Computed values

Compound; Symmetry; Functional; Density of states within about 0.4 eV of the Fermi energy [states/eV per atom]
Y2Sc2BBr5; C2/m; r2SCAN+rVV10; 0.382